{"compound": "a-HfO2 on a-In2O3", "system": "In atom (bonded to 6 O at 2.12 to 2.23 Å; 3.8 Å from the defect's centre; 2.1 Å into the amorphous In2O3 from the interface) at an In vacancy with added 3 H (charge 0; 3.4 Å into the amorphous In2O3 from the interface) in a stack", "method": "r2SCAN ΔSCF on HSE06 geometries", "remark": "atoms' shifts narrowly missed their lab check; one small model of the interface; includes a wider rearrangement of the stack", "defect-induced shift in the In 3d binding energy of the same atom [eV]": 0.26}
{"compound": "GaN, layered hexagonal, buckling suppressed by constraint, cation-site dopants Zn (16.7%) and Hf (16.7%)", "system": "lattice-matched in plane to wurtzite (0001), biaxially strained by -2%, one SQS supercell (Ga32Zn8Hf8N48)", "method": "DFT (LDA)", "remark": "not checked against measurements", "unit-cell dimension a [Å]": 3.165, "unit-cell parameter c [Å]": 5.221}
{"compound": "reaction Si2H6* → SiH3SiH2* + H* on Si-terminated NiSi2(111) precovered with 1.7 PF3 per nm²", "system": "1.15 nm² surface supercell", "method": "rev-vdW-DF2", "remark": "this method missed its lab check on clean surfaces' barriers", "activation energy (Ea) relative to the adsorbed reactant state [eV]": 0.54, "transition-state energy referenced to the vapour-phase reactant [eV]": 0.12, "ΔETS relative to the clean surface (gas-phase reference for both) [eV]": -0.07}
{"compound": "unsupported (101) nanosheet comprising 6 cationic layers of t-HfO2 (P42/nmc)", "system": "indexed on a 3.6 × 3.6 × 5.2 Å cell, with 2 H2O taken up on each face, doped with 2 N for O and 1 O vacancy per 45 Å² cell, dopants in the middle layers", "method": "r2SCAN+rVV10", "remark": "not checked against measurements; sensitive to the arrangement of H", "mean change on doping in the bond vectors of cation layer 1, counted from the face with the higher vacuum level before doping [Å]": 0.03, "mean change on doping in the bond vectors of cation layer 2, counted from the face with the higher vacuum level before doping [Å]": 0.11, "mean change on doping in the bond vectors of cation layer 3, counted from the face with the higher vacuum level before doping [Å]": 0.44, "mean change on doping in the bond vectors of cation layer 4, counted from the face with the higher vacuum level before doping [Å]": 0.56, "mean change on doping in the bond vectors of cation layer 5, counted from the face with the higher vacuum level before doping [Å]": 0.43, "mean change on doping in the bond vectors of cation layer 6, counted from the face with the higher vacuum level before doping [Å]": 0.19}
{"compound": "sapphire (Al2O3)", "system": "Pd substitutional on Al, charge -1, spin 1, about C3 symmetry, nucleus: Al with 6 O at 1.79 to 2.01 Å, 3.22 Å from the atom with the most spin, mean of 3 alike", "method": "hybrid DFT (HSE06)", "remark": "the isotropic part lacks core polarization", "smallest-magnitude principal component of A(²⁷Al) [MHz]": -0.69, "intermediate-magnitude principal value of the ²⁷Al hyperfine tensor [MHz]": -1.85, "²⁷Al principal hyperfine constant Aii (largest in magnitude) [MHz]": -2.25}
{"compound": "Ir(CH2CHCH2)3* → Ir(CH2CHCH2)2* + CH2CHCH2* on CH3C-precovered Ir(111) (3.7 CH3C/nm²)", "system": "1.61 nm² surface supercell", "method": "r2SCAN+rVV10//rev-vdW-DF2", "remark": "this method puts whole depositions too far uphill", "reaction energy at infinite separation of the adsorbed species [eV]": -2.96}
{"compound": "gaseous ScCl3(PMe3)⁺", "system": "doublet, cation of: trichloro(trimethylphosphine)scandium", "method": "ωB97X-D3(BJ)", "central atom–ligand distance d(Sc–Cl) [Å]": 2.270, "Sc–P interatomic distance [Å]": 3.023, "Cl–Sc–Cl angle [°]": 113, "θ_Cl-Sc-P [°]": 75}
{"compound": "amorphous indium gallium zinc oxide with an atomic ratio of In:Ga:Zn = 3:1:1", "system": "O atom (bonded to 2 In and 1 Zn; 2.96 Å from the defect) at an O vacancy holding one H (charge +1; as H on metal; the missing O was bonded to 3 In and 1 Zn; nearest metals In at 2.1 Å, In at 2.2 Å, Zn at 2.6 Å, In at 2.7 Å and Zn at 2.9 Å)", "method": "DFT (r2SCAN)", "remark": "not checked against measurements; a learned potential made the glass; without the cell's charged background, about 0.2 eV higher per unit of positive charge; with the core hole its sign may differ", "initial-state O 1s binding energy relative to the average for oxygen in the defect-free film [eV]": 0.07, "O 1s binding energy shift without final-state effects, relative to the same atom in the absence of the defect [eV]": 0.01}
{"compound": "IrO2", "space_group": "P42/mnm", "system": "Cl migration by the interstitial mechanism, at rest Cl takes a site of O and pushes that atom out, in the slowest direction, within the (001) plane", "method": "RPBE + harmonic transition-state theory on rescaled r2SCAN geometries and vibrations", "remark": "not checked against measurements; one saddle of the network is mostly a move of host atoms, with an assumed prefactor; an unconverged hop may be higher; a lower path may have been missed; most of the impurity would be trapped at vacancies, so a measured diffusivity would be lower; reaching this path from the most stable site may cost more", "log10 of the diffusion coefficient in m²/s at 100 °C": -22.1, "log10 of the diffusion coefficient in m²/s at 400 °C": -15.8, "log10 of the diffusion coefficient in m²/s at 800 °C": -13.0, "activation energy for diffusion from the Arrhenius slope at 400 °C [eV]": 1.03, "common logarithm of the diffusion frequency factor D₀ in m²/s at 400 °C": -8.1}
{"compound": "HfB2", "space_group": "P6/mmm", "system": "interstitial H, most stable site, H next to 1 B", "method": "DFT (r2SCAN)", "ħω_min of the three H normal modes (frozen host) [meV]": 133, "H LVM energy (middle of 3 modes, fixed host) [meV]": 198, "ħω_max of the three H modes (fixed host) [meV]": 198}
{"compound": "zinc-blende AlAs", "system": "Te-C pair (Te_{As}–C_{As}), charge 0, Cs symmetry, local vibrational mode: the highest of 13 found about its light atoms, mainly a stretch of Al-C", "method": "DFT (r2SCAN)", "remark": "further local modes may be missing", "ν_harm [1/cm]": 647, "harmonic wavenumber for a supercell of 64 lattice sites with single-k-point sampling [1/cm]": 639, "harmonic frequency with ¹³C substituted for ¹²C at the defect C atom [1/cm]": 626}
{"compound": "amorphous In-Zn-O with In:Zn = 1:3", "system": "O atom (bonded to 2 In and 2 Zn; 2.71 Å from the defect) at an O vacancy with one H 3.5 Å away (charge -1; as H on metal; the missing O was bonded to 1 In and 3 Zn; the metals nearest to the vacant site are Zn at 1.5 Å, Zn at 2.0 Å, Zn at 2.1 Å, In at 2.1 Å and In at 3.5 Å)", "method": "DFT (r2SCAN)", "remark": "such values missed their lab check; a learned potential made the glass; it may ionize in a larger cell; metals trap two of the electrons, and in HSE06 such forms are almost never as stable as charge +1", "oxygen-17 quadrupolar coupling C_Q [MHz]": -1.53, "electric-field-gradient (EFG) asymmetry η": 0.19}
{"compound": "quartz (SiO2)", "space_group": "P3221", "system": "Na-Sn pair (Na_{i}–Sn_{Si}), q = 0, S = 1/2, approximately C1 symmetry", "method": "PBEsol on HSE06 geometries", "summed spin population Σρ(Na) [electrons]": 0.00, "summed spin population Σρ(O) [electrons]": 0.53, "summed spin population Σρ(Si) [electrons]": 0.01, "summed spin population Σρ(Sn) [electrons]": 0.46}
{"compound": "amorphous Ga-Zn-O with Ga:Zn = 5:1", "system": "Ga atom (bonded to 4 O; 3.61 Å from the defect) at an O vacancy (charge +2; the missing O was bonded to 3 Ga; nearest metals Ga at 1.9 Å, Ga at 2.6 Å, Ga at 2.8 Å, Ga at 3.0 Å and Ga at 3.0 Å)", "method": "LAK on r2SCAN geometries", "remark": "such values missed their lab check; a learned potential made the glass; includes a lasting rearrangement of the glass", "⁷¹Ga quadrupolar coupling constant C_Q [MHz]": 18.5}
{"compound": "C adatom on Al/Co-terminated CoAl(110) pre-dosed with AlCl at 6.6 nm⁻²", "system": "0.91 nm² surface supercell", "method": "rev-vdW-DF2", "remark": "this method missed its lab check on clean surfaces", "ΔEf [CH4(g)/H2(g) reference] [eV]": 1.76, "shift in adsorption energy vs. the clean surface (positive if weaker) [eV]": 0.28}
{"compound": "Si(110), with one H on each top Si atom, after replacing 2.4 H per nm² by I", "system": "removal of one surface atom as SiI(g), 1.25 nm² cell", "method": "r2SCAN+rVV10", "remark": "not checked against measurements; an upper bound", "removal energy at the easiest site found, with any ligands taken from the surface [eV]": 5.74}
{"compound": "Mo(211) surface carrying 1.0 adsorbed bromine atoms per nm², with no termination before adsorption", "system": "reaction Br(g) → Br(surface), surface unit cell of 0.97 nm²", "method": "rev-vdW-DF2//r2SCAN+rVV10", "remark": "r2SCAN+rVV10 missed its lab check; r2SCAN+rVV10's magnetism here may be an artefact", "mean differential reaction energy over the range from zero to this coverage [eV]": -4.24}
{"compound": "beta-Ga2O3", "space_group": "C2/m", "system": "Si-Ca pair (Si_{Ga}–Ca_{Ga}), charge 0, at a 6-fold site of Ga and a 4-fold site of Ga, C1 symmetry, local vibrational mode: the highest of 4, mainly a stretch of O-Si", "method": "DFT (r2SCAN)", "remark": "its lab check passed, but had no case like this", "ν_harm [1/cm]": 983, "harmonic frequency with the defect's ²⁸Si replaced by ³⁰Si [1/cm]": 973, "harmonic vibrational frequency with ¹⁸O substituted for ¹⁶O at an O site 1.61 Å from the defect Si atom [1/cm]": 950}
{"compound": "gaseous S(NHMe)(NEtMe)", "system": "name: (ethylmethylamido)(methylamido)sulfur", "method": "ωB97M-V//ωB97X-D3(BJ)", "remark": "not checked against measurements; the ion is at best metastable", "AEA to a weakly bound anionic complex of fragments [eV]": -0.54, "vertical detachment energy of the anion (weakly bound fragments) [eV]": 2.11}
{"compound": "Si0.5Ge0.5(100) with each dimer bearing OH at its Si end and H at its Ge end, on alternating sides from dimer to dimer along the row", "system": "gain peak (mostly the Ge-H stretch of GeH bonded to Ge and two Si) in the infrared difference spectrum (after less before, reacting groups only, field normal to the surface, 20 cm-1 line width) of the step O-H* + SiMe3(NMe2) → O-SiMe3* + HNMe2, 1.2 nm² supercell", "method": "r2SCAN+rVV10", "remark": "one random arrangement of the alloy; the product may have lower forms", "ν̃_harm [1/cm]": 2072}
{"compound": "In2O3 in the amorphous state", "system": "reaction In-O + HBr → In-Br + H-O of one molecule with one In-O bond, FS of the reaction at a single 2.06 Å bond chosen for low ETS, 5 O around the attacked In and 3 In around the leaving O, its other bonds at 119° and 122° to this one", "method": "r2SCAN+rVV10", "remark": "a learned potential made the glass; other bonds change too; the molecule falls apart with no barrier; the attacked bond doesn't fully break", "net atomic charge on the attacked In (Bader) [e]": 1.95, "AIM charge on the departing oxygen atom [e]": -1.32, "QTAIM charge of the molecule's Br atom [e]": -0.61, "Bader charge on the transferred H atom [e]": 0.64}
{"compound": "aqueous [Ce(C2O4)2(H2O)5] complex", "system": "capped square antiprismatic, singlet, ligand bound by 4 carboxyl O; ligand, in any protonation state: oxalate", "method": "B3LYP-D4/C-PCM with no outer waters", "internuclear distance between the most positively charged H and the O bonded to it [Å]": 0.971, "zero-point energy [kJ mol⁻¹]": 452.6, "coordination number of Ce": 9}
{"compound": "surface reaction SiBrI3_ads → SiBrI2_ads + I_ads on C54-type TiSi2(131) terminated by both Si and Ti atoms (axis convention a < b < c)", "method": "optB88-vdW//rev-vdW-DF2", "remark": "the same calculation in rev-vdW-DF2 missed its lab check; it probably has a faster way to split; an earlier saddle may be higher; a reactant or product has no intact minimum; further bonds break past the saddle", "transition-state energy referenced to the vapour-phase reactant [eV]": -3.15}
{"compound": "bare rutile GeO2(110)", "system": "etch step Br2(g) → Br (on 1 Ge) + Br (on 1 O) (Br2 breaking its Br-Br bond), 1.07 nm² cell", "method": "transition-state theory on r2SCAN+rVV10", "remark": "not checked against measurements; may be too low, as electrons may enter the slab's coarsely sampled conduction band; sensitive to the slab's thickness", "log10 of the reaction rate per free site in s⁻¹ from the gas phase at 1 Torr and 250 °C": -2.6, "log10 of the reaction rate per free site in s⁻¹ from the gas phase at 1 Torr and 600 °C": -0.8, "log₁₀ of the surface reaction rate constant k (s⁻¹) from the adsorbed state at 25 °C": -7.0, "log₁₀ of the surface reaction rate constant k (s⁻¹) from the adsorbed state at 250 °C": 1.2, "log₁₀ of the surface reaction rate constant k (s⁻¹) from the adsorbed state at 600 °C": 5.5}
{"compound": "bare Ta(110)", "system": "C atom (bonded to O and 2 C, and to Ta of the surface; one of 2 alike) of intact adsorbed hexafluoroacetylacetone (enol), coverage 0.81 per nm²", "method": "PBEsol ΔSCF on r2SCAN+rVV10 geometries", "remark": "its lab check passed, but had no case like this", "C 1s binding energy (referenced to the Fermi level, calibrated to one measured line) [eV]": 285.98}
{"compound": "germanium (111) surface, fully hydrogen-terminated with one H per top Ge atom, after adsorbing 1.6 HCl per nm²", "system": "surface unit cell of 1.25 nm²", "method": "r2SCAN+rVV10", "remark": "a rebuilt layer, which a real surface needn't reach; from a provisional projection", "average back-bond ICOHP to Ge before surface modification (bonds that stay intact, surface Ge that receives 1 added Cl) [eV]": -5.29, "avg. ICOHP (Ge–Ge back bonds, intact), after modification, surface Ge bound to 1 added Cl [eV]": -5.15}
{"compound": "vacancy-compensated Ho-doped Pca2₁ HfO2, Ho on 6.25% of cation sites and vacancies on 1.56% of O sites", "system": "zero stress, single Hf30Ho2O63 SQS, single domain, axis 1 ∥ long axis, axis 3 ∥ P (fluorite reference)", "method": "r2SCAN+rVV10", "remark": "not checked against measurements", "elastic stiffness C44 [GPa]": 92, "elastic stiffness C55 [GPa]": 87, "elastic stiffness C66 [GPa]": 126}
{"compound": "MnCl2(10-14)", "system": "reaction Mn(OH)* + Cl* + H2O(g) → Mn(OH)2* + HCl(g) at a top Mn atom (originally bonded to 5 Cl), surface unit cell of 1.58 nm²", "method": "rev-vdW-DF2//r2SCAN+rVV10", "remark": "not checked against measurements", "energy change on ligand uptake [eV]": 0.48}
{"compound": "the gas-phase dissociative ionization e⁻ + Ru(acac)2(cod) → Ru(acac)(cod) + acac⁺ (rearranged) + 2 e⁻", "system": "acac: acetylacetonato, cod: 1,5-cyclooctadiene", "method": "PBE0-D3(BJ)//ωB97X-D3(BJ)", "remark": "not checked against measurements", "thermodynamic energy threshold E_thr at 0 K [eV]": 11.12}
{"compound": "bilayer of GaSe-type GaInS2 (S-Ga-In-S from the bottom) on GaSe in AbbA CbbC stacking", "system": "stacking notation starts at the bottom, capitals mark anions, common in-plane lattice imposed on the layers", "method": "HSE06 on r2SCAN+rVV10 geometries", "remark": "not checked against measurements", "calculated band gap [eV]": 2.2}
{"compound": "BN", "space_group": "F-43m", "system": "H-vacancy pair (H_{i}–V_{N}), charge +1, spin 1/2, about C3v symmetry, nucleus: N with 4 B at 1.49 to 1.58 Å, 2.98 Å from the atom with the most spin, mean of 3 alike", "method": "PBEsol on HSE06 geometries", "¹⁴N isotropic hyperfine coupling constant [MHz]": 1.23, "nitrogen-14 anisotropic hyperfine parameter (A∥ − a)/2 [MHz]": 1.18, "CQ(¹⁴N) [MHz]": -0.33, "∫(ρ↑ − ρ↓) dV over the atom's Voronoi cell [electrons]": 0.021}
{"compound": "3C-SiC (space group F-43m) doped with 1.5×10²¹ cm⁻³ Cd occupying 3.12% of the Si sites", "system": "neutral dopants in a periodic supercell, undoped r2SCAN lattice parameters, without SOC", "method": "LAK on r2SCAN geometries", "remark": "not checked against measurements", "spin magnetic moment per dopant atom [μ_B]": 2, "on-site magnetic moment of cadmium [μ_B]": 0.20, "magnetic moment on the ligands of Cd [μ_B]": 0.69}